Computed values

AgLaSrSe3 [No. 63], neutral H interstitial defect, 36-atom cell, from the pure elements by PET-OMat-S+D3(BJ) (machine-learned potential) → formation energy 1.4 eV